DFT results

AMSET (on r²SCAN's bands) predicts that orthorhombic SrLuCuS₃ in Cmcm, orthorhombic has a photodiode electron mobility μn of 26.9 cm² V⁻¹ s⁻¹ and a mobility μp of holes in the photodiode material of 13.2 cm² V⁻¹ s⁻¹.
r²SCAN gives trigonal HfTiN in P3m1, trigonal (remark: the magnetic order is undecided) a magnetic moment per atom of 0.09 μB/atom.
r²SCAN predicts that a (010)-oriented monoclinic Ca₂NdNbO₆ surface in Pc, monoclinic (remark: 4f levels left out) has a valence band maximum below the vacuum level of 5.87 eV.
r²SCAN predicts that Co2Al9 in P21/c has a V/N of 14.7 Å³/atom.
strained cells' levels (r²SCAN, without spin-orbit coupling) gives monoclinic Cu₂GaAlSe₂S₂ in C2, monoclinic an electron DP constant of 6.3 eV.
r²SCAN gives CaZnOS in P63mc a κ_lat along the a axis at 300 K from the phonon Boltzmann equation in r2SCAN of 7.63 W/(m·K), a BTE-calculated b-direction phonon thermal conductivity κph at 300 K in r2SCAN of 7.63 W/(m·K), a lattice thermal conductivity along the c axis at 300 K (BTE, r2SCAN) of 6.00 W/(m·K), a cutoff MFP giving half of the total lattice thermal conductivity at 300 K by the BTE with the r2SCAN meta-GGA of 24.1 nm, a lattice contribution to the thermal conductivity at 300 K (directional average, single isotope per element, r2SCAN + BTE) of 7.24 W/(m·K) and a 4-phonon to total scattering rate ratio for heat-carrying modes (phonon BTE, r2SCAN, 300 K) of 8.6 %.
r²SCAN gives a (111)-oriented monoclinic Cu₂ZnGeTe₂S₂ surface in C2, monoclinic (remark: may be polar) a surface energy γ of 0.43 J/m².
Slack's formula on r²SCAN's elastic constants gives cubic GeSi₇ in P4̄3m, cubic a κL (Slack, 300 K) of 30.0 W/(m·K).